Simulation summary

h-boron nitride [P6₃/mmc, No. 194], oxygen–vacancy complex (ON–VB), at the measured lattice, charge 0, spin 1, about C2v symmetry, nucleus: B with 3 N at 1.40 to 1.46 Å, 1.4 Å from the atom with the most spin, mean of 2 alike by PBEsol on HSE06 geometries → a_iso(¹¹B) -4.38 MHz, dipolar hyperfine coupling T of ¹¹B (A∥ = a_iso + 2T) 3.31 MHz, ¹¹B nuclear quadrupole coupling eQV_zz/h 3.19 MHz, net unpaired spin inside the atomic Voronoi polyhedron 0.008 electrons